wurtzite gallium nitride, As_N–Ca_Ga center, charge +2, spin 1/2, about C1 symmetry, nucleus: Ga with 3 N at 1.91 to 1.93 Å and 1 As at 2.36 Å, 2.36 Å from the atom with the most spin by r2SCAN on HSE06 geometries (remark: the isotropic part lacks core polarization; in a test radical the isotropic part was over 25% off the all-electron value) => isotropic ⁶⁹Ga hyperfine coupling a -14.0 MHz, axial ⁶⁹Ga hyperfine coupling b (A∥ = a + 2b) 11.2 MHz